Calculated properties

At the PBEsol on HSE06 geometries level, Mg on Ga's site next to Zn on Ga's site in wurtzite GaN (P63mc) (charge -1, spin 1/2, about C1 symmetry, nucleus: Ga with 4 N at 1.92 to 1.96 Å, 3.64 Å from the atom with the most spin) shows an e²qQ/h for ⁶⁹Ga of -8.04 MHz and a spin-up minus spin-down electron count in the atom's Voronoi cell of -0.001 electrons.